Formula & Symmetry & System & Theory & Remark & Result \\
\hline
Ca2LaTaN4 & Pmn21 & neutral Ca-on-Ta antisite, 32-atom cell & TPSS & - & computed largest spacing between adjacent energy levels near the Fermi level 2.123 eV; computed HOMO-LUMO gap 0.000 eV \\
orthorhombic CdHgZn2Te4 & #38 & neutral Cd vacancy defect, 32-atom supercell & r2SCAN+rVV10 & doubtful: the moment doesn't fit the electron count, so bands are partly filled on this k-mesh & total magnetic moment per cell 1.001 Bohr magnetons; largest atomic spin magnetic moment 0.103 Bohr magnetons \\
monoclinic Co3GaAlIn2 & #12 & - & r2SCAN & - & enthalpy of formation -0.02 eV atom⁻¹ \\
Ba5Mg4Ga & - & (110) surface slab, ~9 Å thick ({110} of the parent cubic lattice) & HSE06 & - & computed E_g 0.00 eV \\
FeIr2Pt & - & (100) surface slab, thickness ≈ 8 Å, Ru substituted for the outermost Fe & PBEsol & - & average distance from each atom to its closest neighbor 2.594 angstrom; thickness between the outermost atoms 5.753 angstrom; separation between a replacement atom and the closest atom in the rest of the thin film 2.615 angstrom \\
monoclinic NbV2Ga2 & #12 & - & PET-OMat-S (machine-learned potential) & - & enthalpy of formation -0.19 eV atom⁻¹ \\
Mg2C3 & Pnnm & Br substituting for Mg, 1 in 16 & PBEsol & - & substitution energy E_sub 3.57 eV \\
orthorhombic Sc3Ni4Ge4 & #71 & - & OFR2 & - & D(E) averaged from about 0.4 eV below to about 0.4 eV above E_F 0.541 states/eV per atom \\
trigonal Ba4SrTa4O15 & #164 & - & SevenNet-l3i5 (machine-learned potential) & - & elastic stiffness coefficient c44 44.71 GPa; maximum phonon frequency at Γ (simulation cell) 830.3 cm^-1; Poisson's ratio (Hill) 0.292; longitudinal wave velocity of the polycrystalline aggregate 5.024 km/s; S-wave velocity of the polycrystalline material 2.721 km/s; Debye temperature from elastic wave velocities 369.2 K \\
orthorhombic Cd2HgO3 & #44 & (010) facet, 5.4 Å slab & HSE06+BSE & - & binding energy of the lowest zero-momentum exciton 0.685 eV; E_opt (first bright exciton) 0.689 eV \\
cubic Mg7TiH16 & #225 & neutral Mg vacancy defect (site 2 of 2), pure-element reservoirs, 24-atom supercell & rMS-RPBEl & - & formation enthalpy 2.00 eV \\
HgZn4Te5 & Imm2 & (100) surface, 8.7 Å film & HSE03 & - & computed minimum direct energy gap 2.117 eV \\